Computed values

Compound; Symmetry; Functional; Result
NaH7S4O16; P1; r2SCAN+rVV10 shifted to the HSE06 gap; "refractive index at 589 nm (at 48° from a) 1.51; refractive index at 589 nm (at 54° from b) 1.53; refractive index at 589 nm (at 36° from b) 1.58"
UAgKCl6; P-31c; r2SCAN+U; site moments (U) 1.89 μB
CoNb2B2; Immm; r2SCAN meta-GGA; "reflectance (450 nm) 47 %; reflectance (550 nm) 52 %; reflectance (633 nm) 52 %; reflectance (650 nm) 53 %"
yttrium metaborate; Ibam; r2SCAN meta-GGA; volume 9.8 Å³ per atom